Q: What does MACE-MPA-0 (machine-learned potential) give for Zr2MoN3 in C2/m?
A: The lowest optical-branch frequency at the BZ center (negative for an imaginary mode) is 76.68 cm-1.

Q: What does BLYP give for a (112̄0)-oriented slab of SrCuAs (thickness: approx. 8 Å, indexing: ordered cell)?
A: The ionization potential (IP) is 2.7 eV.

Task: estimate the r2SCAN meta-GGA result for a (110)-oriented surface of La₃PdZn in C2/m (10.4 Å thick).
Answer: N(E) within ~0.2 eV of E_F 0.870 states/eV per atom

Task: estimate the HISS result for aluminium vanadate in F4̄3m.
Answer: calculated largest spacing between adjacent energy levels near the Fermi level 5.661 eV and calculated E_gap (HOMO-LUMO) 5.661 eV